| Crystal | Space group | System | Functional | Remark | Result |
|---|---|---|---|---|---|
| monoclinic ZrO2 | P21/c | Pd on Zr's site, net spin 2 μB at charge +2 and 1 μB at charge +1, in a metastable form at charge +1 | DD-r2SCAN | the same atoms are lower as another defect; the host also self-traps holes; such values missed their lab check | vertical photoionisation energy for hole release from charge state +2 1.82 eV |
| α-Ga2O3 (R-3c) with Ti on 1.56% of the Ga sites (6.5×10²⁰ cm⁻³) | - | periodic array of neutral dopants, at the undoped r2SCAN lattice, site symmetry 1, no spin-orbit coupling | r2SCAN | the same calculation in HSE06 missed its lab check; another form is close in energy, and other methods may prefer it; dopant states pin the Fermi level, so the carrier count is an estimate | rigid-band electron optical effective mass of the undoped host at equal carrier density 0.277 m₀; unscreened Drude plasma frequency of the pure host with equivalent rigid-band electron doping 0.622 eV |
| amorphous HfO2 on amorphous InGa3Zn2O8 | - | O atom (bonded to 1 H at 0.96 Å, 1 Zn at 1.99 Å, 1 In at 2.17 Å and 1 Hf at 2.36 Å; bonded to the added H; 0.1 Å into the amorphous InGa3Zn2O8 from the interface) at a Ga vacancy with added 2 H (charge +2; spin moment 1 μB; 2.3 Å into the amorphous InGa3Zn2O8 from the interface) in a stack | r2SCAN ΔSCF on HSE06 geometries | atoms' shifts narrowly missed their lab check; one small model of the interface; the mean of any spin-split line; includes a wider rearrangement of the stack; an unsure alignment; atoms move off their sites; the passivant doesn't stay bonded at the defect | ΔE_B(O 1s) relative to the same atom in the defect-free system 2.36 eV |
| polar orthorhombic HfO2 (space group Pca2_1) with 6.25% of the cations replaced by La and 3.12% of the anions replaced by H | - | fully relaxed, one Hf30La2O62H2 SQS, lowest unconstrained polarization switching pathway found for 32 f.u. | r2SCAN+rVV10 | - | volume per cation site at the transition state 33.43 Å³; computed E_g (at the transition state) 4.56 eV |
| perovskite-type CaTiO3 in which 1 Ca are replaced by Bi and 1 Ca by K, per 8 formula units | - | lowest-energy configuration found, zero stress, space group Pm, pseudocubic axes with a ≤ b ≤ c | PBEsol | not checked against measurements; the perovskite cell's tilts and polarity may come from its cation order; functionals give different space groups; the cell is polar, so this may be a frozen ferroelectric's response; includes local shifts around the defects | ionic polarization P_ion (nominal charges) 37.7 μC/cm² |
| gas-phase reaction Hf(CH3)2Cp2 + Si(OH)(OSiH3)3 → Hf(CH3)2Cp(OH) + Si(OSiH3)3(cyclo[CHCHCHCHCH]) | - | second reactant: a molecular model of a lone silanol; surface modeled: silica | ωB97X-D3(BJ) | - | entropy of reaction at 298 K and 1 bar 18.5 J/(mol K); change in zero-point energy on reaction -9.4 kJ mol⁻¹ |
| third intermediate in the aqueous oxidation of the Ge-Si bond of Ge(SiH3)(OH)2-SiH3 (a cluster model of SiGe) by H2O2 | - | no further explicit waters, etchant at 1 mol/L, multistep oxidation; at this point: with the bond broken and nothing in its place | B3LYP-D4/C-PCM | - | d(Ge–Si) for the bond to the leaving group 5.171 Å |
| decomposition of CHC* into C2* and H* over the Mo/Si-terminated (110) facet of MoSi2 in its tetragonal phase | - | - | harmonic transition-state theory on optB88-vdW//rev-vdW-DF2 | the same calculation in rev-vdW-DF2 missed its lab check on barriers | log10 k_fwd (s⁻¹) at 200 °C 3.4; log10 k_fwd (s⁻¹) at 300 °C 5.2; log10 k_fwd (s⁻¹) at 400 °C 6.5; log10 of the backward rate constant in site⁻¹ s⁻¹ at 300 °C and unit coverages 5.6 |
| α-gallium nitride | - | complex of a vacancy on the N sublattice and Mn at the Ga position (V_N–Mn_Ga), spin state with total moment 4 μB for defect charge +1 and 5 μB for defect charge 0, metastable form of the defect at charge +1 | DD-r2SCAN | such values missed their lab check | full width at half maximum of the emission band at 0 K for electron capture at charge +1 0.44 eV |
| an SnS-type monolayer of PbGeTe2 (Ge and Te above, Pb and Te below) | - | in a form with the polar displacement along the diagonal, on its own relaxed lattice | r2SCAN | not checked against measurements | energy relative to the polar phase 31.19 meV per 4-atom cell |
| transition state for the abstraction channel leading to Zn(CH3CH)(C2H5) + NH3 in the gas-phase reaction of Zn(C2H5)2 with NH2 | - | doublet PES | ωB97X-D3(BJ) | - | interatomic distance R(C-H) of the cleaving bond 1.26 Å; Mayer bond index of the breaking C···H bond 0.58; r(N–H) for the bond being formed 1.36 Å; Mayer bond order of the incipient N···H bond 0.46 |
| inward hopping of P atoms at the CoSi2(110) surface with Co/Si termination | - | 1.2 P atoms/nm², from the lowest-energy site within 2.15 Å below the surface to the lowest-energy site at a depth of 2.15–4.3 Å | RPBE on rescaled rev-vdW-DF2 geometries | not checked against measurements; the saddle leads to a state with a displaced host atom; not the effective barrier, as the route passes a lower minimum that would trap the atom | energy of the saddle point relative to the starting site, without zero-point energy 0.12 eV |
| zinc blende ZnS | - | Pb at the Zn position (Pb_Zn), net magnetization 1 μB (q = +1), 0 μB (q = 0) | HSE06 | - | (+1/0) charge transition level above the VBM 1.14 eV; (+1/0) charge transition level below the CBM 2.24 eV |
| a shorted capacitor of wurtzite Al0.67Sc0.33N (0001) on Pt(111) and under W(110) | - | 8 cation planes thick, ordered alloy with zigzag chains of the rarer cation, fcc Pt and bcc W strained to fit the film, abrupt single-domain model, polarized toward the top interface, planes counted from the interface that the polarization points away from | r2SCAN+rVV10 | not checked against measurements; an electrode reconstructed | mean cation Bader charge q_Bader in cation plane 1 2.22 e; mean cation Bader charge q_Bader in cation plane 2 2.22 e; mean cation Bader charge q_Bader in cation plane 3 2.22 e; mean cation Bader charge q_Bader in cation plane 4 2.22 e; mean cation Bader charge q_Bader in cation plane 5 2.23 e; mean cation Bader charge q_Bader in cation plane 6 2.22 e |
| indium zinc oxide (amorphous, 5 In per 1 Zn) | - | O atom (bonded to 2 In and 1 Zn; to 3 In and 1 Zn without the defect; 2.73 Å from the defect) at an O vacancy (charge +2; the missing O was bonded to 4 In; nearest metals In at 2.0 Å, In at 2.5 Å, In at 2.9 Å, In at 3.0 Å and Zn at 3.2 Å) | LAK on r2SCAN geometries | such values missed their lab check; a learned potential made the glass; includes a lasting rearrangement of the glass | NQCC C_Q for ¹⁷O 3.21 MHz |
| Al8SbAs7 | F-43m | Si on As's site, an ordered alloy, on the 4b site with 4 Al neighbours at a mean 2.48 Å, with the pure elements as reservoirs | HSE06 | not checked against measurements | midgap formation energy 1.89 eV; thermodynamically stable charge state at E_F = E_VBM + E_g/2 -1 e; E_form at the VBM (q = -1) 2.72 eV |
| gallium zinc oxide (amorphous, 1 Ga per 1 Zn) | - | Zn atom (bonded to 5 O; 3.73 Å from the defect) at an O vacancy holding two H (charge 0; as two H on metals; the missing O was bonded to 2 Ga and 1 Zn; nearest metals Ga at 1.8 Å, Zn at 2.0 Å, Zn at 3.0 Å, Zn at 3.1 Å and Ga at 3.2 Å) | LAK on r2SCAN geometries | such values missed their lab check; a learned potential made the glass; includes a lasting rearrangement of the glass; the sign means little, as η is near 1 | zinc-67 quadrupolar coupling C_Q 16.6 MHz |
| zinc-blende InP | F-43m | Mg on In's site next to P on In's site, charge 0, spin 1/2, about C1 symmetry, nucleus: In with 4 P at 2.54 to 2.61 Å, 6.43 Å from the atom with the most spin | DD-PBE0 on HSE06 geometries | - | atomic spin population (Voronoi partitioning) 0.017 electrons |
| CaO:Be (rock salt, 2 Be_Ca in 16 f.u.) | - | stress-free crystal modeled by one SQS with P-1 symmetry, pseudocubic lattice constants a ≤ b ≤ c | PBEsol | the same calculation in r2SCAN+rVV10 missed its lab check | ω_soft (E ∥ a) 267 cm⁻¹; frequency of the soft mode polarized along b 255 cm⁻¹; soft TO mode frequency for E ∥ c 255 cm⁻¹; soft-mode fraction of the ionic dielectric tensor component ε_ion,aa 0.10; soft-mode fraction of the ionic dielectric constant along b 0.17; soft-mode share of the c-axis lattice permittivity 0.12 |
| amorphous oxide with a metal composition of In:Ga:Zn = 2:1:1 | - | O atom (neighbours Ga at 1.86 Å (which has 4 O), Ga at 1.98 Å (5 O), In at 2.19 Å (6 O)), pristine structure from quench run 6, 1 eV line broadening, absolute energy scale set by the measured peak of ZnO | r2SCAN with a full core hole | not checked against measurements; a learned potential made the glass | X-ray absorption cross-section σ at O K-edge peak 1 of 3 1.32 Mb; σ_peak (O K-edge, 2nd of 3 peaks) 0.63 Mb; O K-edge XANES peak cross-section (peak 3 of 3) 0.45 Mb |
| amorphous HfO2 with 6.7 OH per nm², then modified (added HCl: 6.7 per nm²) | - | recoil ejection of H3O from the surface, kick along the outward normal to the group H3O as a whole, which has no covalent bonds to the surface and whose O lies 0.41 Å below the highest atom, 1.19 nm² cell at 0 K, one trajectory after a recoil of 3.361 eV, the departing fragment being the kicked atoms with any ligands that hung on them, less any that have broken away | r2SCAN molecular dynamics | may be off, as the trajectory didn't conserve energy well; a learned potential made the glass | sphere-integrated spin magnetization of the escaping fragment at 102.64 fs 0.00 μB; sphere-integrated spin magnetization of the escaping fragment at 126.38 fs 0.00 μB |
| amorphous Ga2O3 | - | O atom (bonded to 3 Ga; 3.61 Å from the defect) at an O vacancy holding one H (charge +1; as H on metal; the missing O was bonded to 3 Ga; nearest metals Ga at 1.8 Å, Ga at 2.2 Å, Ga at 2.3 Å, Ga at 3.1 Å and Ga at 3.6 Å) | r2SCAN | not checked against measurements; a learned potential made the glass; without the cell's charged background, about 0.2 eV higher per unit of positive charge; with the core hole its sign may differ | initial-state contribution to the O 1s binding energy shift from the average over O atoms in the defect-free film -0.46 eV; initial-state O 1s core-level binding energy shift relative to the same atom in the defect-free structure -0.09 eV |
| hexagonal lanthanum oxide | - | Sn at the La position (Sn_La), spin state with total moment 0 μB for defect charge +1 and 1 μB for defect charge 0, metastable form of the defect at charge 0 | HSE06 | one charge is never the lowest (negative U); the carrier changes its orbital on the way; one vibration describes it poorly; from an extrapolated curve; such barriers missed their lab check, and real ones can be far lower | classical electron-capture energy barrier from the crossing of the configuration-coordinate curves, initial charge +1 0.03 eV; ΔE_b for e⁻ capture (Marcus), initial charge state +1 0.02 eV |
| single Mn adatom on 3% biaxially tensile-strained Ru(0001) | - | - | PBEsol | the same calculation in r2SCAN+rVV10 missed its lab check on metal adatoms | E_b of the adatom relative to the free atom (negative = bound) -4.094 eV |
| gas-phase abstraction Rh(C2H4)2(acac) + NH2 → Rh(CH3C(O)CHC(CH2)O)(C2H4)2 + NH3 | - | acac: acetylacetonate | PBE0-D3(BJ)//ωB97X-D3(BJ) | the same calculation in ωB97M-V missed its lab check on activation energies | 298 K activation enthalpy for the doublet channel measured from the separated-reactant asymptote 10.3 kJ mol⁻¹ |
| gas-phase reaction SiBr4 + CH3CH2OH → SiBr3OCH2CH3 + HBr | - | - | ωB97M-V//ωB97X-D3(BJ) | this method missed its lab check on activation energies; part of the path wasn't followed, so the barrier may be higher | enthalpy barrier at 298 K with respect to the free reactants on the singlet potential energy surface 48.4 kJ mol⁻¹ |
| polar orthorhombic (Pca21) HfO2 with Ce on 12.5% of the cation sites | - | (111) film at +2% biaxial strain, one quasi-random Hf28Ce4O64 cell, uniform polarization reversal with oxygen crossing the cation planes, through Pbcm | PBEsol | not checked against measurements | switching barrier E_b 172.0 meV per formula unit; end-point energy difference of the switching path (final minus initial) at fixed dopant arrangement -6.7 meV per formula unit; c-axis spontaneous polarization, half the polarization change on switching 74.7 μC/cm² |
| am-In2O3 | - | O atom (bonded to 4 In; 3.52 Å from the defect) at an O vacancy holding one H (charge -1; as H on metal; the missing O was bonded to 3 In; nearest metals In at 1.7 Å, In at 1.9 Å, In at 2.2 Å, In at 3.3 Å and In at 3.7 Å) | r2SCAN | such values missed their lab check; a learned potential made the glass; the structure isn't a minimum in HSE06; it may ionize in a larger cell; metals trap two of the electrons, and in HSE06 such forms are almost never as stable as charge +1; the sign means little, as η is near 1 | NQCC C_Q for ¹⁷O 2.77 MHz; EFG asymmetry parameter η 0.90 |
| Pd at the Σ5 (310)[001] symmetric tilt grain boundary in fcc Ir | - | one solute atom per 0.94 nm² | r2SCAN | not checked against measurements | E(solute at its as-cleaved free-surface site) − E(solute on a substitutional site in bulk Ir) -0.86 eV |
| wurtzite aluminum nitride | - | Ti at the Al position (Ti_Al), defects with charge -1 and 2 unpaired electrons, no phonon scattering by free carriers, mean over crystal directions | r2SCAN + T-matrix and Boltzmann transport | this method missed its lab check on dopants that give free carriers; the defect's scattering is probably a little low; leaves out scattering by the defect's spin or reorientation | threshold defect concentration (10% decrease in lattice thermal conductivity κ_lat, 300 K) 4.5e+18 per cm³; threshold defect concentration (50% decrease in lattice thermal conductivity κ_lat, 300 K) 7.6e+19 per cm³ |
| amorphous oxide with a metal composition of In:Ga:Zn = 1:4:1 | - | Ga atom (bonded to 4 O; to 5 O without the defect; 2.45 Å from the defect) at an O vacancy holding two H (charge 0; as two H on metals; the missing O was bonded to 2 Ga and 1 Zn; nearest metals Ga at 1.8 Å, Ga at 2.4 Å, Zn at 2.6 Å, Ga at 3.0 Å and Ga at 3.6 Å) | r2SCAN | not checked against measurements; a learned potential made the glass; includes a lasting rearrangement of the glass; with the core hole its sign may differ | initial-state contribution to the Ga 1s binding energy shift from the average over Ga atoms in the defect-free film 0.46 eV; initial-state Ga 1s core-level binding energy shift relative to the same atom in the defect-free structure 0.33 eV |
| first transition state in the aqueous cleavage of the Ga-N bond of Ga(NH2)2(NH3)-NHGa(NH2)2(NH3) (a cluster model of GaN) by H2O2 (keeping its O-O bond) | - | 3 further explicit waters, etchant at 1 mol/L, a path on which the metal first binds the new group; at this point: Ga-O forms | B3LYP-D4/C-PCM | - | d(Ga–N) for the bond to the leaving group 2.002 Å; imaginary frequency (absolute value) 105 cm⁻¹; bond-forming Ga–O distance 2.725 Å; angle between the forming bond and the leaving-group bond 78 degrees |